| Formula | Symmetry | Method | Calculated bandgap [eV] |
|---|---|---|---|
| Hf2CSi | No. 194 | LDA (VWN) | 0.00 |